DFT results

half-Heusler TaCoSn (F-43m), (311) surface, ending in half a plane of Sn over Co, from the bulk band edges by DFT (r2SCAN) => ionization energy 5.00 eV
alpha-Al2O3 (R-3c), F–Cl complex (FO–ClO) by DFT (r2SCAN) => binding energy (positive if they attract) (Cl_O(+1) + F_O(+1) → Cl_O–F_O(+2)) -0.24 eV, binding energy (positive if they attract) (Cl_O(+1) + F_O(-1) → Cl_O–F_O(0)) 1.27 eV
D022 TaPd3 (I4/mmm), (112) surface, ending in TaPd3 over TaPd3 by DFT (r2SCAN) => surface energy 2.02 J/m²
Al4GeO8 (C2/m), F on O's site, site 4i at 0.17 0 0.22 by r2SCAN with HSE06 band edges => zero phonon line (hole capture at charge -1) 4.85 eV, relaxation energy (hole capture at charge -1) 1.76 eV, mean phonon energy (hole capture at charge -1) 61 meV, lower bound on the Huang Rhys factor (hole capture at charge -1) 29.1, classical barrier to nonradiative capture (hole capture at charge -1) 1.35 eV, emission peak if radiative (hole capture at charge -1) 3.09 eV
Sr5As3H (P63/mcm), (10-10) surface, As termination above Sr by r2SCAN+rVV10 => outer atoms move out from slab middle (As) -0.07 Å
Ti3O (P-31c), dilute solid solution of aluminum by DFT (r2SCAN) (remark: it replaces Ti; with a chemical potential of -0.14 eV for the replaced atom) => heat of solution from its element 0.50 eV
HfxZr1−xB2 (x = 0.5) (P6/mmm), random mixed crystal by DFT (r2SCAN) => mean nearest neighbour distances (Hf–B) 2.53 Å, mean nearest neighbour distances (Zr–B) 2.53 Å
Ni3Sn(PO4)4 (Pm), (001) surface, O termination above P, O, 2 O, Ni, Ni, 2 O, O, P, O, O, P, O, 2 O and Sn, from the bulk band edges by DFT (r2SCAN) (remark: The electron affinity lies outside the usual range, so it may be wrong) => ionization energy 9.04 eV
ordered CdTe0.5Se0.5 (P3m1) by r2SCAN+rVV10 => formation energy -0.60 eV per atom
zinc-blende GaAs, Te–Se complex (TeAs–SeAs) by hybrid DFT (HSE06) (remark: the host may rearrange around Se_As–Te_As(0); at or just beyond a band edge in HSE06) => transition level above valence band (+2/0) 1.37 eV, transition level below conduction band (+2/0) -0.02 eV
Mn2O(BO3) (P21/c), (12-1) surface, ending in O over O, O and 2 O by r2SCAN+U => moment within spheres of topmost atoms (Mn) 4.18 μB
AgCd2GaTe4 (I-42m), (001) surface, a half layer of Cd termination above 2 Te, from the bulk band edges by hybrid DFT (HSE06) => ionization energy 5.34 eV
La3AgSiS7 (P63), N substituting for S (NS), 6c site (0.12, 0.59, 0.77), most favorable growth conditions for this defect by r2SCAN with HSE06 band edges => formation energy with Fermi level at valence band top (charge +1) 2.06 eV, formation energy with Fermi level at valence band top (charge -1) 3.69 eV
MoTe2 (P21/m), dilute solid solution of calcium by r2SCAN+rVV10 (remark: it replaces Mo; with a chemical potential of -0.87 eV for the replaced atom) => heat of solution from its element -0.94 eV
Ba3Lu4O9 (R32), (01-12) surface, BaO termination above O, from the bulk band edges by hybrid DFT (HSE06) => electron affinity 0.18 eV
BaSi7N10 (Pc), interstitial H by hybrid DFT (HSE06) => transition level above valence band (+1/-1) 3.11 eV, transition level below conduction band (+1/-1) 2.16 eV
CsTa3O6(SeO3)2 (P-3m1), Cs self-interstitial (Cs_i), defect formation energy minimized over growth conditions by r2SCAN with HSE06 band edges (remark: further charges may be stable) => formation energy with Fermi level at valence band top (charge +1) 0.00 eV
NaS2 (I-42d), Cl on S's site, site 16e at 0.03 0.25 0.3 by r2SCAN with HSE06 band edges (remark: further charges may be stable) => emission width at 300 K (electron capture at charge 0) 0.40 eV
BaVSi2O7 (I4/m), (101) surface, ending in O over O and V by r2SCAN+U => surface energy 0.90 J/m²
β-Si3N4, O–Mg complex (O_i–Mg_Si) by PBE0 (remark: the host may rearrange around Mg_Si–O_i(-4); Mg_Si–O_i(-4) may not be converged; Mg_Si–O_i can rearrange into a lower defect; the host may rearrange around O_i(-2)) => binding energy (positive if they attract) (Mg_Si(-2) + O_i(-2) → Mg_Si–O_i(-4)) -1.33 eV
AgZn2GaSe4 (I-42m), Si substituting for Ga (SiGa) by r2SCAN with HSE06 band edges => transition level above valence band (+1/0) 1.82 eV, transition level below conduction band (+1/0) 0.02 eV
zinc-blende InP (F-43m), Si on In's site next to a vacancy of In by DFT (r2SCAN) (remark: Si_In–v_In(+1) can rearrange into a lower defect; the host may rearrange around Si_In–v_In(+1); Si_In–v_In can rearrange into a lower defect; v_In(0) can rearrange into a lower defect; the host may rearrange around v_In(0); v_In can rearrange into a lower defect) => binding energy (positive if they attract) (Si_In(+1) + v_In(0) → Si_In–v_In(+1)) 0.11 eV
Tb2FeGa8 (P4/mmm), (101) surface, Ga termination above Tb by DFT (r2SCAN) => work function 3.59 eV
ordered Mg0.75Cd0.25Te (P-43m), vacant Cd site (VCd) by r2SCAN+rVV10 with HSE06 band edges => emission width at 300 K (electron capture at charge -1) 0.30 eV
HfO2 (Pca21), Mg–La complex (MgHf–LaHf) by DFT (r2SCAN) => binding energy (positive if they attract) (La_Hf(-1) + Mg_Hf(-2) → La_Hf–Mg_Hf(-3)) -0.17 eV
Zr4NbGa3 (I4/mcm), (100) surface, Zr termination above Ga by DFT (r2SCAN) => work function 3.73 eV
SrZrF6 (Cmme), Tm substituting for Sr (TmSr) by r2SCAN with HSE06 band edges (remark: further charges may be stable; 4f levels left out) => transition level above valence band (+1/0) 6.62 eV, transition level below conduction band (+1/0) 2.10 eV
α-P3N5 (C2/c), (20-1) surface, ending in half a plane of P over P and N by DFT (r2SCAN) => work function 6.49 eV
rock-salt MgO, H–N complex (H_i–N_O) by hybrid DFT (HSE06) (remark: N_O–H_i(+4) may not be converged) => net spin moment (charge +4) 0 μB
NixCu1−xWO4 (x = 0.75) (P2/c), random mixed crystal by r2SCAN+U => mean sizes of spin moments in atomic spheres (Cu) 0.70 μB, mean sizes of spin moments in atomic spheres (Ni) 1.70 μB
In2O3, Na_i migration, bixbyite, singly positive by RPA+ on HSE06's orbitals (remark: this method missed its lab check) => migration barrier (in all three dimensions) 1.20 eV
RbLiHfS3 (Cmcm), F substituting for S (FS), 4c lattice site at (0, 0.95, 0.25) in reduced coordinates by hybrid DFT (HSE06) (remark: further charges may be stable) => transition level above valence band (+1/0) 2.50 eV, transition level below conduction band (+1/0) 0.02 eV